Zn2Cd4SeTe5 [P3m1], +3% biaxial strain in the (0001) plane, other dimensions held | HSE06 hybrid DFT | calculated smallest direct gap 1.265 eV | energy relative to the unstrained cell 16.80 meV/atom | mean in-plane stress, positive in tension 2.615 GPa
Ba₃Pb₂SnS₆ [C2] | DFT (PBEsol) | transverse speed of sound in a polycrystal 2.026 km/s | elastic Debye temperature 219.7 K
Cd₈S₅Te₃ [P3m1] | r2SCAN+D3(BJ) | formation energy -0.69 eV/atom
TiAg₅ [P6̄2m] | DFT (PBEsol) | bulk modulus 126 GPa
Sr₃Ga₂SnGe [Imm2] | SevenNet-l3i5 (machine-learned potential) | lowest optical phonon at the zone centre (negative if imaginary) 30.26 cm⁻¹
CsCl-type cobalt monosilicide, -0.5% uniaxial strain along [001] | MS0 | volume 10.5 Å³/atom
PtAu₂Zn [I4̄m2] | r2SCAN+rVV10 | formation energy -0.21 eV/atom
YPtGe₃ [I4mm] | PET-OMat-S (machine-learned potential) | bulk modulus 94 GPa
ZnHgTe₂ [P4̄m2] | r2SCAN meta-GGA (remark: doubtful: two programs disagree under PBEsol) | lattice thermal conductivity across the c axis at 300 K 2.049 W/(m K)
ScHOSe [P2₁/m], on the lattice of YHOSe | r2SCAN meta-GGA | lowest optical phonon at the zone centre (negative if imaginary) 76.80 cm⁻¹ | mean electronic relative permittivity 6.092 | long-wavelength refractive index (mean over directions) 2.468
Cd₄SSe₃ [Pm], +1.6% biaxial strain in the (001) plane | HSE06 hybrid DFT (remark: without LO-TO splitting) | highest zone-center phonon frequency 254 cm-1
B₂NP [P4̄m2], -2% biaxial strain in the (001) plane | WC | energy relative to the unstrained cell 11.22 meV/atom | mean in-plane stress, positive in tension -10.74 GPa